Calculated properties

Calculations on tetragonal PdSe (P4<sub>2</sub>/m) with HSE yield a net spin moment of 0.0 μB per atom. With r2SCAN+rVV10, we obtain for rhombohedral RbZr<sub>8</sub>Cl<sub>8</sub> (R-3m) a net spin moment of 0.0 μB per atom. Calculations on monoclinic Pt<sub>8</sub>AlSnGe<sub>6</sub> (Pm) with r²SCAN yield a net spin moment of 0.0 μB per atom. Calculations on orthorhombic AlZr<sub>3</sub>Si<sub>2</sub>S<sub>3</sub> (Pmmn) with r²SCAN yield a net spin moment of 0.0 μB per atom. With r2SCAN+D4, we obtain for Sb (Pm-3m) a net spin moment of 0.0 μB per atom. With r2SCAN+rVV10, we obtain for Be3WN4 (Pmn21) a net spin moment of 0.0 μB per atom. With r2SCAN+U, we obtain for cubic Mg<sub>3</sub>V<sub>2</sub>O<sub>8</sub> (P4<sub>3</sub>32) a net spin moment of 0.0 μB per atom. Calculations on Pd2Nb5Mo2N6 (R3m) with r2SCAN+rVV10 yield a net spin moment of 0.0 μB per atom. Calculations on Nb5S8F2 (R3m) with r2SCAN+rVV10 yield a net spin moment of 0.0 μB per atom. With r²SCAN, we obtain for CaFe3Ga2 (P6/mmm) (remark: the magnetic order is undecided) a net spin moment of 1.1 μB per atom. Calculations on rhombohedral Cu<sub>2</sub>TeBr (R3m) with rev-vdW-DF2 yield a net spin moment of 0.0 μB per atom. With r²SCAN, we obtain for triclinic Zr<sub>24</sub>SbO<sub>47</sub> (P1) (remark: the magnetic order is undecided) a net spin moment of 0.0 μB per atom. With r2SCANh, we obtain for tetragonal Ag<sub>16</sub>Ga<sub>8</sub>AlB<sub>7</sub>O<sub>32</sub> (I-4) a net spin moment of 0.0 μB per atom. Calculations on orthorhombic Rb<sub>2</sub>AsP<sub>2</sub> (Fmmm) with r2SCAN+rVV10 yield a net spin moment of 0.0 μB per atom. With r2SCAN+rVV10, we obtain for rhombohedral EuHg<sub>7</sub>Zn<sub>8</sub>Se<sub>8</sub>S<sub>8</sub> (R3m) (remark: the magnetic order is undecided) a net spin moment of 0.2 μB per atom. With r2SCAN+U, we obtain for tetragonal TiGeVO<sub>6</sub> (P4<sub>2</sub>nm) a net spin moment of 0.0 μB per atom. With r²SCAN, we obtain for hexagonal Co<sub>5</sub>Si (P6<sub>3</sub>/mmc) a net spin moment of 1.3 μB per atom. With r2SCAN+rVV10, we obtain for orthorhombic Rb<sub>2</sub>SnBr<sub>4</sub> (Cmmm) a net spin moment of 0.0 μB per atom. With r²SCAN, we obtain for tetragonal Cu<sub>2</sub>ZnSiSe<sub>4</sub> (P-42m) a net spin moment of 0.0 μB per atom. With r²SCAN, we obtain for tetragonal MgCdBe<sub>2</sub>S<sub>4</sub> (I-4) a net spin moment of 0.0 μB per atom. Calculations on tetragonal Ba<sub>2</sub>AgTaO<sub>5</sub> (P4/mmm) with r²SCAN yield a net spin moment of 0.0 μB per atom. With HSE, we obtain for trigonal KCuMgSnS<sub>4</sub> (P3<sub>1</sub>) a net spin moment of 0.0 μB per atom. Calculations on trigonal MgRh<sub>2</sub>Ge<sub>2</sub> (P-3m1) with HSE yield a net spin moment of 0.0 μB per atom. Calculations on monoclinic BaSc<sub>2</sub>O (Pm) with r²SCAN (remark: the magnetic order is undecided) yield a net spin moment of 0.0 μB per atom.